DFT results

Crystal & System & Theory & Remark & Result \\
\hline
gas-phase reaction cyclo[C(CH3)(SiI3)CHCHCHCH] → cyclo[CHCHCHCHCI(CH3)] + SiI2 & - & PBE0-D3(BJ) & not checked against measurements & reaction enthalpy at 298 K 284.2 kJ/mol; molar reaction entropy at 298 K, 1 bar 190 J/(mol K) \\
lone Au atom on a substrate-free pristine InSe single layer & at the site with the largest binding energy & r2SCAN+rVV10 & - & atom-to-midplane distance of the sheet 0.00 angstrom; q_Bader(Au) -1.04 e; Hirshfeld-partitioned spin magnetization on Au 0.08 μ_B; total spin magnetic moment 1 μ_B; shortest Au-In distance 2.71 angstrom \\
SiF4 on the Ru(0001) surface covered by one monolayer of H occupying fcc threefold hollows & associative (non-dissociative) adsorption at 0.99 nm⁻² & r2SCAN+rVV10 & - & total Bader charge summed over the adsorbate atoms, net of nuclear charge -0.03 e; change in work function on adsorption (ΔΦ) -0.03 eV \\
amorphous InGaZnO4 & O atom (bonded to 3 In; 2.97 Å from the defect) at an O vacancy holding two H (charge +2; as one H on metal and a hydroxyl; the missing O was bonded to 2 Ga and 1 Zn; nearest metals Ga at 2.0 Å, Zn at 2.1 Å, Ga at 2.5 Å, Ga at 3.1 Å and In at 3.4 Å) & HSE06 on r2SCAN geometries & such values missed their lab check; a learned potential made the glass & oxygen-17 quadrupolar coupling C_Q 5.68 MHz \\